First-principles data

2H-MoSe2 (P63/mmc), interstitial Co | HSE06 (remark: a lower state may be missing; a charge may not be stable; this method missed its lab check on levels) | PL band width W(300 K) for hole capture by the 0 state 0.18 eV
Ru on the Ni site at the (111) twin boundary in MnP-type NiSi, with 2.63 solute atoms per square nanometre | LAK + Landauer transport (remark: the same calculation in r2SCAN missed its lab check on pure metals' clean boundaries; may not be converged) | RA_doped − RA_clean -0.050 fΩ m² | areal resistance 1.57 fΩ m² | mean probability of electron backscattering at the interface 48.8 % | areal Landauer conductance 0.3106 ×10¹⁵ S/m²
CH3CCHC adsorbed on Al-terminated Ni2Al3(10-11) | r²SCAN+rVV10//rev-vdW-DF2 (remark: the same calculation in rev-vdW-DF2 missed its lab check) | ΔEf [CH4(g)/H2(g) reference] 4.03 eV
Nb2N (P-31m), dissolved Cr, rich limits set by the pure elements or spontaneous vacancies, ignoring other compounds | RPBE on r²SCAN geometries (remark: the same calculation in r2SCAN missed its lab check) | equilibrium Ea for Nb-vacancy-assisted diffusion from the ground-state site, Nb-rich 5.05 eV | equilibrium Ea for Nb-vacancy-assisted diffusion from the ground-state site, N-rich 3.83 eV